Calculated properties

ordered CuGa<sub>0.5</sub>Al<sub>0.5</sub>O<sub>2</sub> (P-3m1) by PBEsol => cell length a 2.907 Å, length of lattice vector c 11.36 Å, ρ<sub>calc</sub> 5.745 g/cm^3, mean nearest-neighbor separation 1.873 Å
ordered Ge<sub>0.5</sub>Si<sub>2.5</sub>N<sub>4</sub> (Pm), (010) in-plane biaxial strain of +1% by PBEsol => cell length a 7.755 Å, unit-cell edge length b 2.927 Å, length of lattice vector c 7.778 Å, ρ<sub>calc</sub> 3.523 g/cm^3, mean nearest-neighbor separation 1.751 Å, shortest Si–neighbor distance in the first coordination shell 1.731 Å
GeSi<sub>2</sub>O<sub>6</sub> (C2), uniaxial strain ε = -0.75% along [001] by PBE => cell length a 8.827 Å, unit-cell edge length b 5.011 Å, length of lattice vector c 5.533 Å, ρ<sub>calc</sub> 3.051 g/cm^3, mean nearest-neighbor separation 1.644 Å, shortest Ge–neighbor distance in the first coordination shell 1.752 Å
Hf3Mo2WC3N3 (P31m), -1% biaxial strain in the (0001) plane by PBEsol => cell length a 5.093 Å, length of lattice vector c 5.754 Å, ρ<sub>calc</sub> 12.71 g/cm^3, mean nearest-neighbor separation 2.186 Å, shortest W–neighbor distance in the first coordination shell 2.142 Å, longest W–X distance (X = first-shell neighbor) 2.169 Å
WNbS<sub>3</sub>Te (P3m1), (0001) in-plane biaxial strain of +1.6% by PBE+D3(BJ) => cell length a 3.365 Å, length of lattice vector c 12.20 Å, ρ<sub>calc</sub> 6.947 g/cm^3, mean nearest-neighbor separation 2.501 Å, shortest Te–neighbor distance in the first coordination shell 2.729 Å, longest Te–X distance (X = first-shell neighbor) 2.729 Å
ordered GaAs<sub>0.75</sub>Sb<sub>0.25</sub> (Cm), (001) in-plane biaxial strain of +0.5% by PBEsol => cell length a 13.61 Å, unit-cell edge length b 4.109 Å, length of lattice vector c 7.056 Å, ρ<sub>calc</sub> 5.352 g/cm^3, mean nearest-neighbor separation 2.474 Å, shortest As–neighbor distance in the first coordination shell 2.433 Å
In2GaAs2Sb (Imm2), +0.75% biaxial strain in the (001) plane by PBE => cell length a 4.404 Å, unit-cell edge length b 4.427 Å, length of lattice vector c 18.47 Å, ρ<sub>calc</sub> 5.266 g/cm^3, mean nearest-neighbor separation 2.651 Å, shortest As–neighbor distance in the first coordination shell 2.579 Å
ordered AlP<sub>0.5</sub>Sb<sub>0.5</sub> (R3m), pressure: 6 GPa by r2SCAN => cell length a 4.008 Å, length of lattice vector c 19.80 Å, ρ<sub>calc</sub> 3.738 g/cm^3, mean nearest-neighbor separation 2.397 Å, shortest Sb–neighbor distance in the first coordination shell 2.536 Å, longest Sb–X distance (X = first-shell neighbor) 2.591 Å
Ga<sub>6</sub>P<sub>4</sub>SbAs (Pm), (001) in-plane biaxial strain of -1.2% by PBEsol => cell length a 6.759 Å, unit-cell edge length b 3.901 Å, length of lattice vector c 9.722 Å, ρ<sub>calc</sub> 4.787 g/cm^3, mean nearest-neighbor separation 2.367 Å, shortest Sb–neighbor distance in the first coordination shell 2.530 Å
HfTiSSe3 (P3m1) by PBE+D3(BJ) => cell length a 3.577 Å, length of lattice vector c 11.79 Å, ρ<sub>calc</sub> 6.296 g/cm^3, mean nearest-neighbor separation 2.563 Å, shortest Hf–neighbor distance in the first coordination shell 2.519 Å, longest Hf–X distance (X = first-shell neighbor) 2.653 Å
MgH4ZnO4 (P2/m), -1.2% biaxial strain in the (100) plane by PBE+D3(BJ) => cell length a 4.599 Å, unit-cell edge length b 3.145 Å, length of lattice vector c 5.442 Å, ρ<sub>calc</sub> 3.327 g/cm^3, mean nearest-neighbor separation 1.197 Å, shortest H–neighbor distance in the first coordination shell 0.972 Å
hexagonal magnesium copper oxide (MgCuO2) (P-6m2), (0001) plane strained biaxially by +2% by r2SCAN => cell length a 3.575 Å, length of lattice vector c 4.019 Å, ρ<sub>calc</sub> 4.473 g/cm^3, strain perpendicular to the (0001) plane -1.239 %
epsilon-Lu<sub>2</sub>S<sub>3</sub> by PBEsol => cell length a 6.668 Å, length of lattice vector c 18.02 Å, ρ<sub>calc</sub> 6.408 g/cm^3, mean nearest-neighbor separation 2.628 Å, shortest Lu–neighbor distance in the first coordination shell 2.628 Å, longest Lu–X distance (X = first-shell neighbor) 2.698 Å; vs observed: a = 6.722, c = 18.16 Å (ε, Al2O3 structure), density 6.26 g/cm³ (rhombohedral, 298 K)
Co<sub>2</sub>LiP<sub>2</sub>O<sub>8</sub> (C2) by PBE+U => cell length a 6.755 Å, unit-cell edge length b 7.719 Å, length of lattice vector c 6.877 Å, conventional-cell β 90.40 degrees
ordered W<sub>0.5</sub>Mo<sub>0.5</sub>O<sub>3</sub> (Imma), pressure: 3 GPa by r2SCAN => cell length a 7.461 Å, unit-cell edge length b 7.461 Å, length of lattice vector c 7.924 Å, ρ<sub>calc</sub> 5.659 g/cm^3, mean nearest-neighbor separation 1.809 Å, shortest Mo–neighbor distance in the first coordination shell 1.722 Å
V<sub>3</sub>HfBa<sub>4</sub>O<sub>12</sub> (Cmmm) by PBE+U => cell length a 7.979 Å, unit-cell edge length b 16.41 Å, length of lattice vector c 4.086 Å